First-principles data

hexagonal lanthanum oxide (space group P$\bar{3}$m1), oxygen monovacancy (V$_{\mathrm{O}}$), charge -2, spin 1, on the O site with 4 La at a mean 2.39 Å, about C3v symmetry, nucleus: La with 7 O at 2.36 to 2.78 Å, 5.43 Å from the atom with the most spin, mean of 3 alike / DD-PBE0 on HSE06 geometries (remark: hardly checked against measurements for such a metal; the orbital term is left out, and may be large; the isotropic part lacks core polarization) / ¹³⁹La Fermi contact hyperfine coupling -7.75 MHz / anisotropic HF constant b of ¹³⁹La (defined by A∥ = a + 2b) 1.18 MHz